DFT results

Calculations on a Ga atom (bonded to 4 O and 1 H; to 5 O without the defect; 2.11 Å from the defect) at an O vacancy holding one H (charge +1; as H on metal; the missing O was bonded to 2 Ga and 1 Zn; nearest metals Ga at 1.7 Å, Ga at 2.2 Å, Zn at 2.7 Å, Ga at 2.9 Å and Ga at 3.5 Å) in amorphous In-Ga-Zn oxide (In:Ga:Zn = 1:4:1) with r2SCAN (remark: not checked against measurements; a learned potential made the glass; without the cell's charged background, about 0.2 eV higher per unit of positive charge; with the core hole its sign may differ) yield an initial-state Ga 1s core-level binding energy shift relative to the Ga average in the defect-free film of 0.58 eV and a Ga 1s BE shift (initial state only, same atom, defective minus pristine) of 0.56 eV. With ωB97X-D3(BJ), we obtain for the gas-phase oxidative addition of N2H4 to Pt(CH3)2(CO) to form Pt(CH3)2(NH2)2(CO) a N···N separation in the product (cleaved bond) of 2.70 Å, a MBO(N···N) in the product, broken bond of 0.00, an equilibrium Pt-N distance of the shorter new bond in the product of 1.98 Å, a Pt-N Mayer bond order of the shorter new bond in the product of 0.90, an interatomic distance of the longer new Pt-N bond in the product of 1.99 Å and a MBO(Pt-N), longer new bond, product of 0.82. With r2SCAN-D4/SMD//B3LYP-D4, we obtain for the cleavage of the Ge–Ge bond in the Ge cluster model Ge(OH)2F-GeH3 by aqueous HF2⁻ (3 extra explicit H2O, [etchant] = 1 M, associative pathway) (remark: this method missed its lab check; the vibrations don't confirm a saddle) a ΔG‡(TS1) vs. separated reactants (Ge–F formation, 25 °C) of 23.9 kJ/mol. With rev-vdW-DF2//r2SCAN+rVV10, we obtain for the removal of one surface atom as SnBr4(g) on surface obtained from bare rutile SnO2(110) by removing 7.0 O per nm² and incorporating 2 Br for every O lost (periodic surface cell, 1.29 nm² in area) (remark: not checked against measurements; a rebuilt layer, which a real surface needn't reach; an upper bound; sensitive to the slab's thickness) an energy cost of removal at the easiest site found, with any ligands abstracted from the surface of 1.19 eV. With rev-vdW-DF2, we obtain for the band of the rock of CH3 bonded to N (mixed with the antisymmetric deformation of CH3 bonded to N; the highest in wavenumber of 3 such; one mode per cell) at the reacting site before the step O-Hf(C5H5)(NMe2)(OH)* + H2O → O-Hf(C5H5)(OH)2* + HNMe2 (earlier: HfCp(NMe2)3 binds at O-H and loses NMe2 as HNMe2, then H2O replaces the grafted group's NMe2 with OH, releasing HNMe2) on α-cristobalite SiO2(101) with a single-silanol density of 4.9 nm⁻² (computational cell 1.6 nm² in area) (remark: not checked against measurements) a per-cell infrared absorption intensity for light polarized normal to the surface of 7.2 km/mol. Calculations on PH adsorbed on η2-CuAl(001) terminated by Al and Cu (axes b < c < a) with optB88-vdW//rev-vdW-DF2 (remark: the same calculation in rev-vdW-DF2 missed its lab check) yield a reaction energy of formation from gaseous PH3 and gaseous H2 of -1.10 eV. With LAK on r2SCAN geometries, we obtain for an O atom (bonded to 3 In and 1 Zn; 2.83 Å from the defect) at interstitial H (charge -1; as a hydroxyl; nearest metals Ga at 2.3 Å, In at 2.5 Å, Ga at 2.5 Å, In at 2.6 Å and In at 2.9 Å) in amorphous In-Ga-Zn-O (In:Ga:Zn = 3:2:1) (remark: such values missed their lab check; a learned potential made the glass; metals trap two of the electrons, and in HSE06 such forms are almost never as stable as charge +1; includes a lasting rearrangement of the glass; the sign means little, as η is near 1) a C_Q (e²qQ/h) of ¹⁷O of -1.42 MHz. With HSE06, we obtain for a Zr_Ge center in α-germanium monoselenide in Pnma, No. 62 (remark: a less sure level; less sure for a partly filled d or f shell) a (0/+1) defect level below the bottom of the conduction band of 0.09 eV. With HSE06, we obtain for the Mg_Hf-Nb_Hf complex in baddeleyite-type hafnia (charge -2, spin 1/2, about C1 symmetry, nucleus: Nb with 7 O at 1.92 to 2.31 Å, part of the defect and with the most spin) a net unpaired spin inside the atomic Voronoi polyhedron of 0.774 electrons, a s-projected spin magnetization within the atom's PAW sphere of 0.006 electrons, a Np↑ − Np↓ in the atom's PAW sphere of 0.007 electrons and an integrated d spin density inside the atomic PAW sphere of 0.755 electrons. Calculations on the reaction Si3H8* + F* → SiH3SiH2SiH2* + HF* on Si/Ti-terminated Ti5Si3(0001) with harmonic transition-state theory on optB88-vdW//rev-vdW-DF2 (remark: the same calculation in rev-vdW-DF2 missed its lab check on barriers; the program warned about an electronic state; an adsorbate has partly split; a much lower path may exist; only an estimate, as no saddle converged) yield a log₁₀(k_−1/s⁻¹), reverse step, per site with θ = 1 for each reacting adsorbate, T = 300 °C of 7.7. Calculations on Al on Hf's site next to C on O's site in HfZrO4 in Pc (polar orthorhombic phase, Hf and Zr in alternate (001) planes, charge +3, at a 3-fold site of O, C1 symmetry) with HSE06 at r2SCAN's lattice yield a mean C–O distance (defect C to 2 O neighbours) of 1.287 Å and a mean Al–O distance (defect Al to 3 O neighbours) of 1.832 Å. Calculations on a W_Ti center in tetragonal STO in I4/mcm, No. 140 (charge +1, spin 1/2, about C1 symmetry, nucleus: W with 6 O at 1.88 to 1.97 Å, part of the defect and with the most spin) with HSE06 (remark: some of the distortion may be the host's own) yield a net unpaired spin inside the atomic Voronoi polyhedron of 0.438 electrons, a s-projected spin magnetization within the atom's PAW sphere of 0.027 electrons, a Np↑ − Np↓ in the atom's PAW sphere of 0.002 electrons, an integrated d spin density inside the atomic PAW sphere of 0.444 electrons and a f-orbital spin population in the atom's PAW sphere of 0.001 electrons. Calculations on a free-standing 3.1 nm thick (111) film of TiSi2 in Fddd (with a the shortest axis and c the longest, 50 atomic layers, both faces Si-terminated and cut 0.28 Å above the next Si layer, 300 K, current along [1-10]) with RPBE on rescaled r2SCAN geometries (remark: not checked against measurements; partly reconstructed from the ideal cut) yield a width-normalised ballistic conductance for a chemical potential shift of -0.2 eV of 21.0 G₀/nm, a width-normalised ballistic conductance for a chemical potential shift of -0.1 eV of 19.9 G₀/nm, a width-normalised ballistic conductance for a chemical potential shift of +0.1 eV of 16.2 G₀/nm and a width-normalised ballistic conductance for a chemical potential shift of +0.2 eV of 13.7 G₀/nm. With DD-r2SCAN, we obtain for Ru on Ti's site in rutile TiO2 in P42/mnm (net spin 1 μB at charge +3 and 2 μB at charge +2) (remark: depends on the cell's size; from an extrapolated curve; such barriers missed their lab check, and real ones can be far lower) an electron capture barrier Eb (classical, CCD, initial charge state q = +3) of 2.15 eV and a Marcus activation energy for electron capture by the defect in charge state +3 of 1.90 eV. Calculations on a Ga atom (bonded to 4 O at 1.77 to 1.88 Å) in amorphous In-Ga oxide (In:Ga = 1:5) (defect-free, quenched sample 4) with HSE06 on r2SCAN geometries (remark: such values missed their lab check; a learned potential made the glass) yield a quadrupole interaction constant C_Q of the ⁷¹Ga nucleus of -17.1 MHz. Calculations on ZrO2 in P21/c (baddeleyite structure, axes a < b < c, β = 99°, in tension along [001], other stresses relaxed) with r2SCAN yield a d(Zr–O) of the most stretched bond at tensile strain ε = 7.5% of 2.446 Å and a d(Zr–O) of the most stretched bond at tensile strain ε = 8.1% of 2.496 Å. Calculations on an In atom (bonded to 6 O; 2.64 Å from the defect) at interstitial H (charge +1; as a hydroxyl; nearest metals In at 2.4 Å, In at 2.6 Å, In at 2.7 Å, In at 2.8 Å and In at 3.1 Å) in amorphous In-Ga-Zn-O (In:Ga:Zn = 10:1:1) with r2SCAN (remark: such values missed their lab check, which had only other elements; a learned potential made the glass) yield a ¹¹⁵In quadrupolar coupling constant C_Q of 183 MHz and a quadrupolar asymmetry parameter ηQ of 0.74. Calculations on the Al_Si-Al_Si complex in 4H-silicon carbide (4H polytype, charge -1, spin 1/2, on the hexagonal site of Si and the hexagonal site of Si, about Cs symmetry, nucleus: C with 3 Si at 1.85 to 1.87 Å and 1 Al at 2.01 Å, 3.14 Å from the atom with the most spin, mean of 2 alike) with PBEsol on HSE06 geometries yield an isotropic ¹³C hyperfine coupling constant of 11.0 MHz, a ¹³C anisotropic hyperfine parameter b (A∥ = a + 2b) of 13.2 MHz and a net unpaired spin inside the atomic Voronoi polyhedron of 0.128 electrons. With r2SCAN+rVV10, we obtain for the ligand transfer F* + TiCl4 → Cl* + TiFCl3, which hands Cl to a top Al atom (originally bonded to 6 F; already with 2 Cl in place of as many F) on α-AlF3(01-12) at its sixfold site (1.92 nm² cell) a zero-point vibrational energy correction to the adsorption energy before reaction of 0.04 eV. With r2SCAN, we obtain for a Sc_Si center in titanium monosilicide in Pnma, No. 62 a Sc Bader charge of 0.97 e, a magnetic moment on the Sc atom of 0 Bohr magnetons, an Ω_rel of 11.0 Å3, a closest Sc-Si contact of 2.58 Å and a closest Sc-Ti contact of 2.59 Å. Calculations on a top Ga atom (originally bonded to 3 O) carrying 3 Cl and 1 NMe3 (the surface has 3 H on its O atoms) on clean β-Ga2O3(010) (periodic surface cell, 1.37 nm² in area) with r2SCAN+rVV10 (remark: a state may be metastable; the surface is metastable, as it has a lower form) yield an atomic charge of Ga from Bader analysis of 1.85 e, a Q_Bader(ligands, total) of -1.72 e, an outward relaxation of the Ga atom of 1.95 Å, a smallest bond length linking the gallium atom to the surface of 1.83 Å and a remaining back-bond count of the Ga atom to the surface of 2. With r2SCAN, we obtain for an O atom (bonded to 2 Ga and 1 Zn; 3.02 Å from the defect) at an O vacancy (charge 0; the missing O was bonded to 3 Ga; nearest metals Ga at 1.5 Å, Ga at 1.5 Å, Ga at 2.4 Å, Ga at 2.9 Å and Ga at 3.3 Å) in amorphous GaZnO_x (Ga/Zn = 5/1) (remark: not checked against measurements; a learned potential made the glass; with the core hole its sign may differ) an initial-state O 1s core-level binding energy shift relative to the O average in the defect-free film of -0.30 eV and an O 1s BE shift (initial state only, same atom, defective minus pristine) of -0.24 eV. Calculations on an O_i center in Ge4SeS3 in P-1, No. 2 (ordered alloy) with r2SCAN+rVV10 with HSE06 band edges (remark: a further charge may be stable; a lower state may be missing) yield a highest stable charge q of 0.00 e and a minimum stable charge state of -2 e. Calculations on the reaction AlH(CH3)Cl* → Al(CH3)Cl* + H* on Al/Ru-terminated RuAl(110) with harmonic transition-state theory on RPBE//rev-vdW-DF2 yield a log10(k1/s⁻¹), forward step, T = 200 °C of 12.9, a log10(k1/s⁻¹), forward step, T = 300 °C of 13.0, a log10(k1/s⁻¹), forward step, T = 400 °C of 13.1, a log₁₀(k_−1/s⁻¹), reverse step, per site with θ = 1 for each reacting adsorbate, T = 300 °C of 13.1 and a log10 of the reaction probability per incident gas molecule at 300 °C of 0.0.